First-principles data

We ran r2SCAN+rVV10 on WF6 adsorbed on NH2/NH-terminated amorphous Si3N4 (4.3 NH2/nm², 4.3 NH/nm²) (1.16 nm² supercell) (remark: one patch of a glass that a learned potential made; the adsorbed molecule has a nearly broken bond; the slab has a lower form) and found that its minimum interatomic distance between F of the adsorbed molecule and Si of the substrate surface is 1.81 Å, its minimum interatomic distance between W of the adsorbed molecule and N of the substrate surface is 2.18 Å, its minimum interatomic distance between F of the adsorbed molecule and H of the substrate surface is 2.08 Å, its adsorption-induced elongation of the molecule's longest-stretched W-F bond is 23 % and its Bader charge of the adsorbate is -0.63 e.

We ran r2SCAN+rVV10 on WF6 adsorbed on a full inhibitor layer of acetic acid (bound by AcOH + OH* → C2H3O2* + H2O; 3.4 per nm²), less one molecule per cell, on amorphous SiO2 surface with an OH density of 4.1 nm⁻² (1.45 nm² supercell) (remark: one patch of a glass that a learned potential made; the slab has a lower form) and found that its minimum interatomic distance between F of the adsorbed molecule and Si of the substrate surface is 3.10 Å, its height of the precursor's W relative to the undisturbed layer's topmost non-H atom is -2.0 Å and its Bader charge of the adsorbate is -0.04 e.